formula  case  method  remark  result
In-Ga-Zn oxide (amorphous, 4:1:1 metal atomic ratio)  O atom (bonded to 3 In and 1 Zn at 2.01 to 2.20 Å), defect-free, quenched sample 5  r²SCAN with semicore states  such values missed their lab check; a learned potential made the glass; the sign means little, as η is near 1  ¹⁷O QCC (C_Q) -1.76 MHz
amorphous Ga-Zn oxide (Ga:Zn = 1:2)  O atom (of a hydroxyl; neighbours Ga at 1.94 Å (which has 3 O), Ga at 1.99 Å (5 O); H at 0.974 Å; 0.97 Å from the defect) at interstitial H (charge -1; as a hydroxyl; nearest metals Ga at 2.3 Å, Ga at 2.5 Å, Ga at 2.5 Å, Zn at 3.0 Å and Zn at 3.5 Å)  LAK on r²SCAN geometries  such values missed their lab check; a learned potential made the glass; metals trap two of the electrons, and in HSE06 such forms are almost never as stable as charge +1  ¹⁷O QCC (C_Q) 6.62 MHz; quadrupolar asymmetry 0.89
amorphous In-Zn oxide (In:Zn = 1:3)  O atom (bonded to 2 In and 2 Zn; 3.91 Å from the defect) at an O vacancy with one H 3.9 Å away (charge -1; as H on metal; the missing O was bonded to 1 In and 3 Zn; the metals nearest to the vacant site are Zn at 1.5 Å, Zn at 1.7 Å, Zn at 1.8 Å, Zn at 2.6 Å and Zn at 2.9 Å)  HSE06 on r²SCAN geometries  such values missed their lab check; a learned potential made the glass; metals trap two of the electrons, and in HSE06 such forms are almost never as stable as charge +1; the sign means little, as η is near 1  ¹⁷O QCC (C_Q) -2.23 MHz
amorphous indium-zinc oxide (1:5 In:Zn)  O atom (bonded to 2 In and 3 Zn at 1.99 to 2.34 Å), defect-free, quenched sample 5  LAK on r²SCAN geometries  such values missed their lab check; a learned potential made the glass; the sign means little, as η is near 1  ¹⁷O QCC (C_Q) -1.05 MHz
amorphous indium-gallium oxide (2:1 In:Ga)  O atom (bonded to 3 In and 1 Ga; 3.82 Å from the defect) at an O vacancy (charge 0; the missing O was bonded to 3 In; nearest metals In at 1.7 Å, In at 2.0 Å, In at 2.2 Å, In at 3.2 Å and In at 3.3 Å)  LAK on r²SCAN geometries  such values missed their lab check; a learned potential made the glass  ¹⁷O QCC (C_Q) 1.78 MHz
In-Ga-Zn oxide (amorphous, 2:3:1 metal atomic ratio)  O atom (bonded to 2 In and 1 Ga; 2.98 Å from the defect) at interstitial H (charge -1; as a hydroxyl; nearest metals In at 2.6 Å, In at 2.7 Å, In at 2.7 Å, In at 2.8 Å and In at 2.9 Å)  LAK on r²SCAN geometries  such values missed their lab check; a learned potential made the glass; it may ionize in a larger cell; metals trap two of the electrons, and in HSE06 such forms are almost never as stable as charge +1; includes a lasting rearrangement of the glass  ¹⁷O QCC (C_Q) 3.96 MHz
amorphous gallium-zinc oxide (2:1 Ga:Zn)  O atom (bonded to 3 Ga; 3.21 Å from the defect) at interstitial H (charge +1; as a hydroxyl; nearest metals Zn at 2.4 Å, Ga at 2.5 Å, Ga at 2.8 Å, Ga at 2.8 Å and Ga at 2.9 Å)  HSE06 on r²SCAN geometries  such values missed their lab check; a learned potential made the glass; includes a lasting rearrangement of the glass  ¹⁷O QCC (C_Q) 5.45 MHz
amorphous indium-gallium oxide (1:1 In:Ga)  O atom (bonded to 1 In and 2 Ga; 3.99 Å from the defect) at an O vacancy with one H 3.7 Å away (charge -1; as H on metal; the missing O was bonded to 1 In and 2 Ga; the metals nearest to the vacant site are In at 1.5 Å, In at 2.0 Å, In at 2.4 Å, In at 3.3 Å and Ga at 3.3 Å)  HSE06 on r²SCAN geometries  such values missed their lab check; a learned potential made the glass; it may ionize in a larger cell; metals trap two of the electrons, and in HSE06 such forms are almost never as stable as charge +1  ¹⁷O QCC (C_Q) 3.61 MHz